Computed values

Formula, System, Functional, Ground-state Bader charge of S [e], Δq_Bader(S) relative to the pristine bulk [e]
2H-MoS2, "H interstitial defect neighboring a Ti dopant on a Mo site, 2H polytype, at the measured lattice, charge -1, atom: S with 1 Ti at 2.39 Å and 2 Mo at 2.41 Å, 2.4 Å from the defect", r2SCAN, -0.72, -0.10
zinc-blende ZnS, "Sc dopant on a Zn site, charge +1, atom: S with 3 Zn at 2.38 Å and 1 Sc at 2.44 Å, 2.4 Å from the defect", r2SCAN, -1.05, -0.11